Calculations on ZnInGaTe₄ (I4̄, #82) with DFT-HSE06 yield a computed E_gap of 1.40 eV.